DFT results

* tetragonal Ba2 O4 Tc1 (I4/mmm, tetragonal): DFT-PBEsol calculated band gap 0.00 eV
* VRh (Pmma), on the lattice of NbRh: DFT-HSE06 calculated band gap 0.00 eV
* tetragonal Mn4 Pb1 Sc4 Si3 (I4mm, tetragonal), spins antiparallel between neighbouring (110) planes: DFT-PBEsol calculated band gap 0.00 eV
* tetragonal Ge1 Si1 (P-4m2, tetragonal), (100) biaxial strain, ε = +1.5%: B3LYP calculated band gap 1.52 eV [experiment: Si0.5Ge0.5 (alloy, amorphous): optical gap = 1.45 eV (film, hydrogenated a-Si,Ge:H, about 50 at.% Ge, glow discharge, Tauc plot)]